First-principles data

Formula; Space group; System; Method; Remark; Result
La2Ni4InSi3; #115; -; r2SCAN; -; "reflectivity for light of wavelength 450 nm 41 %; reflectivity for light of wavelength 550 nm 48 %; reflectivity for light of wavelength 633 nm 50 %; reflectivity for light of wavelength 650 nm 51 %"
Y2Ir5SnSi2; P4/mbm; 119Sn Mössbauer spectrum; r2SCAN; -; "isomer shift at Sn nuclei (CaSnO3 or SnO2 standard) 1.35 mm/s; quadrupole splitting ΔE_Q of Sn -0.25 mm/s; electric field gradient V_zz at Sn 3.00 ×10²¹ V/m²; asymmetry parameter of the electric field gradient at Sn 0.00"
TlAg3MnSe4; #215; -; r²SCAN+rVV10; -; calculated band gap 0.00 eV
Ba3In2NpO9; P-3m1; -; r²SCAN+U; -; volume 15.4 Å3/atom
Sc3Co2In4; #174; -; r2SCAN; -; "volume dependence of the magnetic moment, ∂ln m/∂ln V 1.88; bulk modulus (K) 88.4 GPa"
Hf2Zn3Al; #69; -; r2SCAN; -; "Zn–Zn nearest-neighbor distance 2.46 Å; closest Zn–Al contact distance 2.49 Å; closest Hf–Zn contact distance 2.91 Å; closest Hf–Al contact distance 2.94 Å"
CaCoNiAs2; I-4m2; -; r2SCAN; metallic, and in good metals electrons carry most of the heat; "B/G ratio 1.60; v_l 5.06 km s⁻¹; transverse sound velocity 2.95 km s⁻¹; average acoustic velocity 3.27 km s⁻¹; θ_Debye 384 K; minimum lattice thermal conductivity 0.95 W/(m·K)"
C6H18Mn2O16; #2; -; r²SCAN+U+rVV10; -; manganese site moment 4.26 μ_B
V2Pd6Au; #12; -; r2SCAN; -; "electron occupation of the 3d subshell per vanadium atom 3.7; barycentre of the filled part of the V 3d band referenced to the Fermi energy -1.77 eV; electron occupation of the 4d subshell per palladium atom 9.3; barycentre of the filled part of the Pd 4d band referenced to the Fermi energy -2.98 eV; electron occupation of the 5d subshell per gold atom 9.6; barycentre of the filled part of the Au 5d band referenced to the Fermi energy -4.86 eV"
La3Pt4Al2; C2/m; -; r2SCAN; -; "real part of the relative permittivity at 633 nm -5.0; ε″(633 nm) 15"
Ga8Al; P-1; -; r2SCAN; -; "volume-normalized absorption cross section of a small nanosphere in water (400–700 nm) 3.7 μm²/μm³; volume-normalized absorption cross section of a small nanosphere in water (700–1350 nm) 1.2 μm²/μm³"
EuMgRuH6; F-43m; -; r2SCAN; -; "avg. Bader charge (Eu) 1.44 e; avg. Bader charge (Mg) 1.69 e; avg. Bader charge (Ru) -0.14 e; avg. Bader charge (H) -0.50 e"
K4Y3UTe8; #166; -; r²SCAN+rVV10; -; "m_e* in the ab plane 0.43 mₑ; electron effective mass m_e* along the c direction 0.77 mₑ"
Nb6RuZn; #139; -; r2SCAN; -; "avg. Bader charge (Nb) 0.33 e; avg. Bader charge (Ru) -1.48 e; avg. Bader charge (Zn) -0.48 e"
LaCuGe3; #10; -; r2SCAN; -; "Im ε_inter at ħω = 0.5 eV 60; Im ε_inter at ħω = 0.75 eV 50; Im ε_inter at ħω = 1 eV 36; Im ε_inter at ħω = 1.25 eV 34; Im ε_inter at ħω = 1.5 eV 30; Im ε_inter at ħω = 2 eV 21"
Li3ScCd4; #123; -; r2SCAN; -; "electron occupation of the 3d subshell per scandium atom 2.2; barycentre of the filled part of the Sc 3d band referenced to the Fermi energy -1.19 eV; electron occupation of the 4d subshell per cadmium atom 10; barycentre of the filled part of the Cd 4d band referenced to the Fermi energy -9.01 eV"